| Formula | Symmetry | Theory | Compression modulus [GPa] |
|---|---|---|---|
| Y2BiAs | R-3m | r2SCAN+rVV10 | 71 |